DFT results

FeMo3V4 (P4/mmm) | SevenNet-0 (machine-learned potential) | C11: 295.5 GPa | C12: 186.7 GPa | C13: 181.3 GPa | C33: 297.4 GPa | C44: -3.83 GPa
Ga5NP4 (Imm2) | PET-OMat-S (machine-learned potential) | cell volume per atom: 19 A^3/atom
Ti3Ca4O10 (I4/mmm), at 10 GPa | PBEsol | hole effective mass m_h* harmonically averaged over directions: 1.216 m_e
Pt2Ru3Sc6 (Immm) | HSE06 | average DOS within approximately ±0.4 eV of the Fermi level: 0.385 states/eV per atom
CoPtFeMn (Imm2), -3.6% uniaxial strain along [100], other dimensions held | PBEsol | average nearest-neighbor distance ⟨d_NN⟩: 2.489 Å | min. Co–1NN distance: 2.472 Å | maximum distance from Co to its first-shell neighbors: 2.611 Å
Au2InSb (P21/m), P21/m order with 60% unlike pairs | r2SCAN | ρ_calc: 11.90 g/cm³ | average nearest-neighbor distance ⟨d_NN⟩: 2.810 Å
La2MnPt3As4 (P-4m2), spins alternating (001) planes | r2SCAN | lattice parameter along the a axis: 4.447 Å | unit-cell parameter c: 10.07 Å | ρ_calc: 10.16 g/cm³ | average nearest-neighbor distance ⟨d_NN⟩: 2.689 Å
Cu2AuGeTe4 (I-42m), +3% biaxial strain in the (001) plane, other dimensions held | r2SCAN | computed band gap E_g: 0.0 eV